Ni6RuPt5 (space group Immm, #71) was studied in DFT-r2SCAN, where its (ρλ)_max (worst transport axis) equals 9.30 ×10⁻¹⁶ Ω m² and its spin polarisation of the current equals 42 %.
Within DFT-r2SCAN, Ni3AuGa2 (space group P4/mmm, #123) is found to have a (ρλ)_max (worst transport axis) of 10.8 ×10⁻¹⁶ Ω m².
Within DFT-r2SCAN, Sc6PdGe2 (space group P-62m) is found to have a (ρλ)_max (worst transport axis) of 76.7 ×10⁻¹⁶ Ω m² and a spin polarisation of the current of 27 %.
Within DFT-r2SCAN, V4W3Ru2 (space group P-3m1, #164) is found to have a (ρλ)_max (worst transport axis) of 13.8 ×10⁻¹⁶ Ω m².
Within DFT-r2SCAN, Cu5Al2Si (space group Pbam, #55) is found to have a (ρλ)_max (worst transport axis) of 13.8 ×10⁻¹⁶ Ω m².
CuAsS (space group R-3m, #166) was studied in r²SCAN+rVV10, where its (ρλ)_max (worst transport axis) equals 24.1 ×10⁻¹⁶ Ω m².
Within DFT-r2SCAN, Ca2GeSi (space group Amm2, #38) is found to have a (ρλ)_max (worst transport axis) of 52.2 ×10⁻¹⁶ Ω m².
Within r²SCAN+rVV10, GaBi2 (space group P6/mmm) is found to have a (ρλ)_max (worst transport axis) of 10.3 ×10⁻¹⁶ Ω m².
Within DFT-r2SCAN, Sr2PdPt4Ga3 (space group P-4m2, #115) is found to have a (ρλ)_max (worst transport axis) of 23.3 ×10⁻¹⁶ Ω m².
Within DFT-r2SCAN, Au2PtIn (space group P4/mmm) is found to have a (ρλ)_max (worst transport axis) of 10.5 ×10⁻¹⁶ Ω m².
Within DFT-r2SCAN, Sc2NiPt2 (space group Immm, #71) is found to have a (ρλ)_max (worst transport axis) of 17.3 ×10⁻¹⁶ Ω m² and a spin polarisation of the current of 4 %.
YZr5N6 (space group C2/m, #12) was studied in DFT-r2SCAN, where its (ρλ)_max (worst transport axis) equals 10.9 ×10⁻¹⁶ Ω m².
MgPdAuZn (space group Pmmm, #47) was studied in DFT-r2SCAN, where its (ρλ)_max (worst transport axis) equals 9.33 ×10⁻¹⁶ Ω m².
Within r²SCAN+U, Ag3CuRh2O6 (space group C2/m, #12) is found to have a (ρλ)_max (worst transport axis) of 115 ×10⁻¹⁶ Ω m² and a spin polarisation of the current of -99 %.
Sr2TiPt4Sn3 (space group P-4m2, #115) was studied in DFT-r2SCAN, where its (ρλ)_max (worst transport axis) equals 142 ×10⁻¹⁶ Ω m².
K3Na2IrO6 (space group C2/m, #12) was studied in DFT-r2SCAN, where its (ρλ)_max (worst transport axis) equals 67.3 ×10⁻¹⁶ Ω m² and its spin polarisation of the current equals 100 %.
Within DFT-r2SCAN, W2Si (space group Fddd) is found to have a (ρλ)_max (worst transport axis) of 26.3 ×10⁻¹⁶ Ω m².
Within r²SCAN+rVV10, Y6AsTe3Se2 (space group C2/m, #12) is found to have a (ρλ)_max (worst transport axis) of 49.7 ×10⁻¹⁶ Ω m².
Within DFT-r2SCAN, WNi6Rh (space group I4/mmm) is found to have a (ρλ)_max (worst transport axis) of 12.1 ×10⁻¹⁶ Ω m² and a spin polarisation of the current of 24 %.
BaZn2Al3 (space group P6/mmm) was studied in DFT-r2SCAN, where its (ρλ)_max (worst transport axis) equals 12.7 ×10⁻¹⁶ Ω m².
Ti2Pd2Pt5 (space group C2/m, #12) was studied in DFT-r2SCAN, where its (ρλ)_max (worst transport axis) equals 19.6 ×10⁻¹⁶ Ω m².
Within DFT-r2SCAN, La6RuGa3 (space group P21/c, #14) is found to have a (ρλ)_max (worst transport axis) of 43.1 ×10⁻¹⁶ Ω m².
Within DFT-r2SCAN, La8PtSn2 (space group C2/m) is found to have a (ρλ)_max (worst transport axis) of 39.4 ×10⁻¹⁶ Ω m².
Sc4Ni3Ir (space group Pmmm, #47) was studied in DFT-r2SCAN, where its (ρλ)_max (worst transport axis) equals 11.4 ×10⁻¹⁶ Ω m².